{"formula": "V_O with added F near the a-HfO2/a-SiO2 interface", "case": "a-HfO2 side of interface 1, d = 0.3 Å", "xc": "HSE06", "remark": "one site in one model; a lower structure may be missing; its depth differs with its charge; not checked against measurements", "binding energy (positive if bound) relative to interstitial F 4.8 Å into the amorphous SiO2 (Fermi level at the VBM of amorphous HfO2) [eV]": 1.28, "binding energy (positive if bound) relative to interstitial F 4.8 Å into the amorphous SiO2 (Fermi level at mid-gap of amorphous HfO2) [eV]": 3.50}